DFT results

PBEsol run on chalcopyrite CuInSe2 in I-42d, (110) surface, 8.3 Å film finished: electron affinity (EA) = 4.5 eV [experiment: CuInSe2 (I-42d): electron affinity = 4.58 eV]
RPBE run on fcc Co(111) surface, 18.3 Å film finished: near-Fermi-level density of states (DOS, window half-width ≈ 0.2 eV) = 1.096 states/eV per atom, spin polarisation near the Fermi level = -71.79 %, largest local spin magnetic moment μ_spin = 1.818 μ_B
r²SCAN+D3(BJ) run on In₉Ga₃Se₉TeS₂ in P31m, No. 157 (remark: doubtful: it includes the strain energy of another functional's geometry) finished: excess enthalpy over a mechanical mixture of P3m1 In₃GaSe₃S and P3m1 In₃GaSe₃Te = -5.025 meV per atom
r2SCAN run on zinc-blende GaP in F-43m, (110) surface, 5.8 Å film (remark: doubtful: it includes the strain energy of another functional's geometry) finished: surface energy σ = 1.0 J/m2 [experiment: surface energy = 1.9 J/m² (zinc-blende, (110) face)]